Task: estimate the DFT-PBEsol result for Ba2Ti2SnO8 in C2/m.
Answer: formation energy -2.8 eV per atom

Task: estimate the DFT-PBEsol result for Fe2Cu4Al5In3 in C2.
Answer: density of states N(E) averaged over approximately EF ± 0.4 eV 0.543 states/eV per atom, spin polarization near the Fermi level -20.14 % and maximum local spin moment 0.465 Bohr magnetons

Q: What does rev-vdW-DF2 give for VMo2S4Te2 in P3m1?
A: The magnetic moment is 0.1 μB/atom.

Q: What does rVV10 give for W2TiTe6 in P-6m2?
A: The volume per atom is 28 Å³/atom.

Task: estimate the DFT (LDA) result for W3Se2Te4 in P3m1 (uniaxial [1-100] strain of +0.8%).
Answer: calculated Eg 0.3 eV

Q: What does DFT-HSE06 give for Rb2Ag2ZrSe4 in C222?
A: The calculated minimum direct band gap is 3.020 eV and the median of the energy distribution of optical transitions is 6.189 eV.

Q: What does DFT-PBEsol give for Sc3CoGa3Ge2 in P-62m?
A: The C33 is 202.4 GPa, the C44 is 97.35 GPa, the Poisson's ratio (Voigt–Reuss–Hill average) is 0.213, the longitudinal sound velocity vl (polycrystalline) is 5.828 km s⁻¹, the transverse elastic wave velocity in the polycrystal is 3.518 km s⁻¹ and the θD from the mean sound velocity is 456.7 K.

Task: estimate the r2SCAN+D3(BJ) result for AgAuGa2O4 in C2.
Answer: average distance from the Ga site to its 4 nearest neighbors 1.884 Å

Task: estimate the SevenNet-l3i5 (machine-learned potential) result for Fe2MnPt in Fm-3m.
Answer: volume per atom 13 Å³/atom

Task: estimate the DFT-PBEsol result for Ca3Ni8In in R3m (at 10 gigapascals).
Answer: calculated Eg 0.0 eV

Task: estimate the PBEsol0 result for Sc5AlN6 in P4/mmm.
Answer: calculated Eg 1.6 eV

Q: What does mTASK give for Tl2O6BrCl in R3m?
A: The calculated Eg is 6.0 eV.

Task: estimate the PET-OMat-S (machine-learned potential) result for Pd7PbP2 in I4/mmm.
Answer: formation energy -0.4 eV per atom

Q: What does GW (G₀W₀@PBEsol) give for Ge2SnSiO8 in Pmmm (uniaxial [001] strain of -2%)?
A: The calculated Eg is 4.0 eV.

Q: What does MACE-MPA-0 (machine-learned potential) give for Pd9AlSn2 in P4/mmm?
A: The G_VRH is 55.98 GPa, the modulus of elasticity (Hill average) is 149.1 GPa, the C11 is 198.2 GPa, the C12 is 122.1 GPa, the C13 is 121.7 GPa and the C33 is 197.7 GPa.

Task: estimate the HSEsol result for NiGeF4 in Pmn21.
Answer: calculated Eg 4.2 eV

Task: estimate the DFT-HSE06 result for TiMoGe2Si2 in F222.
Answer: frequency of the lowest Γ-point optical mode (negative values denote imaginary frequencies) 128.7 1/cm

Task: estimate the DFT-PBEsol result for ZnInGaSe3Te in P1 (P1 ordered phase, 100% dissimilar pairs).
Answer: volume per atom 27 Å³/atom

Task: estimate the DFT-PBEsol result for CeNi2P2 in I4/mmm.
Answer: density of states N(E) averaged over approximately EF ± 0.2 eV 1.075 states/eV per atom

Task: estimate the r2SCAN+D3(BJ) result for Ni2Se3S in C2/m (+1.5% biaxial strain in the (010) plane).
Answer: volume per atom 18 Å³/atom

Task: estimate the DFT-r2SCAN result for GeCrF6 in R-3.
Answer: magnetic moment 0.5 μB/atom

Q: What does DFT-PBEsol give for Hg2ZnSb2 in P3m1 (biaxially strained by +1% in the (0001) plane)?
A: The volume per atom is 25 Å³/atom.

Task: estimate the SevenNet-l3i5 (machine-learned potential) result for SrSnN2O8 in C2/m.
Answer: G_VRH 28.95 GPa, modulus of elasticity (Hill average) 76.92 GPa, Poisson's ratio (Voigt–Reuss–Hill average) 0.329, longitudinal sound velocity vl (polycrystalline) 5.328 km s⁻¹, transverse elastic wave velocity in the polycrystal 2.693 km s⁻¹ and θD from the mean sound velocity 386.7 K

Task: estimate the vdW-DF2 result for PtAuO2 in P2/m.
Answer: calculated Eg 0.0 eV

Q: What does PET-OMAD-S+D3(BJ) (machine-learned potential) give for SbSeCl in Cm?
A: The volume per atom is 26 Å³/atom.

Task: estimate the DFT-PBEsol result for Ba2AlGeP in P2_1/m.
Answer: incompressibility 27 GPa

Q: What does PET-OMat-S (machine-learned potential) give for YMnC in P42/mmc (remark: not the ground state)?
A: The formation energy is -0.2 eV per atom.

Q: What does r2SCAN+rVV10 give for Al3B4P5As2 in Imm2 (remark: doubtful: it includes the strain energy of another functional's geometry)?
A: The formation energy is -0.3 eV per atom.

Task: estimate the r2SCAN+rVV10 result for rhombohedral Al4C3.
Answer: hole eff. mass (directional harmonic avg.) 0.750 mₑ

Q: What does MACE-MPA-0 (machine-learned potential) give for BaPdO3 in P63mc?
A: The C44 is 16.73 GPa, the Poisson's ratio (Voigt–Reuss–Hill average) is 0.302, the longitudinal sound velocity vl (polycrystalline) is 4.046 km s⁻¹, the transverse elastic wave velocity in the polycrystal is 2.156 km s⁻¹ and the θD from the mean sound velocity is 285.2 K.

Q: What does DFT-PBEsol give for MgMnCoPt in F-43m (remark: without LO-TO splitting)?
A: The maximum zone-center phonon frequency (no LO-TO splitting) is 339 1/cm.

Q: What does AM05 give for SrMgAg5 in I-4m2?
A: The density of states N(E) averaged over approximately EF ± 0.2 eV is 0.392 states/eV per atom.